| Crystal | Symmetry | Case | Method | Remark | Result |
|---|---|---|---|---|---|
| V_O in low-density a-InGaZnO₄ (5.24 g/cm³) | - | simulation cell of 168 atoms, sample ID 4 | HISS | a learned potential made the glass; not checked against measurements | energy separation EC − ET for the +2/0 transition between the lowest-energy sites of the two charge states 0.05 eV |
| Ru(0001), with a quarter layer of O in hcp hollows (2×2), after adsorbing 23.8 F per nm² | - | 1.01 nm² cell | r2SCAN+rVV10 | a rebuilt layer, which a real surface needn't reach; from a provisional projection | pre-modification mean ICOHP of intact back-bonds to O and Ru at surface Ru sites that receive 1 added F -1.48 eV; average ICOHP of intact back bonds to O and Ru after modification, for surface Ru bonded to 1 added F -1.59 eV |
| gas-phase dissociation MoMeF → MoF + CH3 | - | - | B2GP-PLYP-D3(BJ)//ωB97X-D3(BJ) | not checked against measurements | BDE(0 K) 2.44 eV |
| LiPd₂Sn | Fm3̄m | cell and coordinates from the r²SCAN meta-GGA | PBEsol | the lattice has imaginary phonons at 295 K in one or more functionals | Fermi velocity averaged over the Fermi surface 9.14 ×10⁵ m/s |